| compound | symmetry | theory | remark | top zone-centre optical mode [cm^-1] |
|---|---|---|---|---|
| ZnHf2N | P63/mmc, #194 | r2SCAN | without LO-TO splitting | 542 |
| Ru2Nb | Immm, #71 | PET-OMat-S (machine-learned potential) | without LO-TO splitting | 197 |